DFT results

Task: estimate the r2SCAN result for a Ga atom (bonded to 4 O; 2.50 Å from the defect) at an O vacancy holding one H (charge -1; as H on metal; the missing O was bonded to 1 In, 1 Ga and 1 Zn; nearest metals Zn at 2.0 Å, In at 2.1 Å, Ga at 2.2 Å, Ga at 2.6 Å and Ga at 2.9 Å) in a-InGaZnO₄ (remark: such values missed their lab check; a learned potential made the glass; it may ionize in a larger cell; metals trap two of the electrons, and in HSE06 such forms are almost never as stable as charge +1).
Answer: C_Q(⁷¹Ga) -17.1 MHz and EFG tensor asymmetry 0.78